TiSiC2 (space group R3m), -1% uniaxial strain along [1-100]
functional: PBEsol on HSE06 bands with spin–orbit coupling
hole mobility at 300 K (mean over directions): 50.02 cm²/(V s)
hole mobility at 300 K (along the stress): 36.26 cm²/(V s)
hole mobility at 300 K (across the stress, on average): 56.90 cm²/(V s)